First-principles data

Formula; Symmetry; Functional; Enthalpy of formation [eV per atom]
W2Fe3P; P6_3/mmc; r2SCAN; -0.1
Co8N; Fm-3m; r2SCAN; 0.1
La3AgSnS7; P6_3; r2SCAN+rVV10; -1.8
Na2PO3; C2/m; HSE06; -2.2